Computed values

- aluminum-doped 4H-SiC with a doping concentration of 10^18.1 cm⁻³, grown at 1350 °C, an anion share of 0.6 and a hydrogen pressure of 10^−1 bar: r2SCAN (remark: hydrogen from H2 or its compound with the anion, whichever gives it the lower chemical potential) log10 p (cm^-3) 17.52, chemical-potential supersaturation -0.903 eV
- WS2 containing 10^19.8 Nb atoms/cm³, grown at 1100 °C and anion richness 0.76 (0 = anion-poor, 1 = anion-rich): r2SCAN log10 p (cm^-3) 19.80, acceptor transition level relative to the VBM 0.110 eV, log10 dopant solubility [cm^-3] 20.84, chemical-potential supersaturation -0.685 eV